Simulation summary

cubic hafnium gold nitride Hf3AuN (Pm-3m) | rVV10 | lowest q = 0 optical phonon frequency ν$_{opt}$ (minus sign if imaginary) 79.18 cm⁻¹
CoCu2 (P-3m1), +3% biaxial strain in the (0001) plane | PBEsol | orbital magnetic moment of the most magnetic element 0.078 μ_B | strain-induced change in total energy 21.21 meV/atom | mean in-plane stress σ$_{∥}$ (positive = tensile) 9.717 GPa
CGe$_{3}$Si$_{2}$ (Cm, no. 8) | PET-OMat-S (machine-learned potential) | volume per atom 17.9 A^3/atom
As$_{3}$Ga$_{3}$InSb (P3m1, no. 156) | BEEF-vdW | volume per atom 27.3 A^3/atom
Pd$_{2}$Al$_{3}$ intermetallic (P6$_{3}$/mmc, no. 194) | PET-OMat-S (machine-learned potential) | formation energy -0.57 eV per atom
AlGaN$_{2}$ (aluminum gallium nitride) (P3m1, no. 156), +2.4% uniaxial strain along [0001], other dimensions held | GW (G0W0@PBE) | calculated direct gap E$_{g}$,dir 3.986 eV
MnAu9Cu2 (P4/mmm), at 5 GPa | r²SCAN | unit-cell edge length a 4.028 Å | c-axis length 11.81 Å | volumetric mass density 16.94 g/cm³ | mean nearest-neighbour (NN) spacing 2.804 Å | shortest Cu–X distance (X in the first shell) 2.787 Å | longest Cu–neighbour distance in the first coordination sphere 2.848 Å
B2AsN (R3m) | LDA | DOS within ~0.2 eV of E$_{F}$ 0.056 states/eV per atom
LaCoGe (lanthanum cobalt germanide) (P4/nmm, no. 129), on the lattice of LaCoSi | PBEsol+SOC | net spin moment 0.07 μ_B/atom
Ni6SiC2F6 (P-31m) | SG4 (remark: doubtful: the gap is so narrow that the bands may be crossed or inverted) | calculated bandgap energy 0.05 eV
Li$_{4}$Co$_{3}$IrTe$_{8}$ (lithium cobalt iridium telluride) (R-3m, no. 166) | HSE06 (remark: doubtful: it includes the strain energy of another functional's geometry) | formation energy -0.40 eV per atom
AcBa$_{2}$Br$_{2}$LaO$_{4}$ (Amm2, no. 38) | r²SCAN | strong optical absorption onset E$_{onset}$ at 10 μm⁻¹ 5.182 eV | reflectance at 589 nm 11.23 % | refractive index at 589 nm 2.008 | absorption index k at 589 nm 0.000 | refractive index at 193 nm 2.563 | absorption index k at 193 nm 0.910
Al$_{5}$As$_{7}$In$_{3}$P (Pm, no. 6) | MACE-MPA-0 (machine-learned potential) | G$_{H}$ 28.05 GPa | Young's modulus (Voigt–Reuss–Hill average) 74.12 GPa | VRH Poisson's ratio 0.321 | empirical Vickers hardness estimate 4.236 GPa | aggregate compressional wave velocity V$_{P}$ 4.992 km s⁻¹ | polycrystalline shear wave velocity 2.562 km s⁻¹
Na$_{2}$AuGaF$_{6}$ (sodium gold gallium fluoride) (C2/m, no. 12), +1% biaxial strain in the (100) plane | PBEsol | average electron effective mass 0.83 m_e
As$_{3}$CuGe$_{2}$ (Imm2, no. 44) | LDA (remark: doubtful: it includes the strain energy of another functional's geometry) | formation energy 0.00 eV per atom
YNi$_{3}$ intermetallic (R-3m, no. 166) | SCAN | calculated bandgap energy 0.00 eV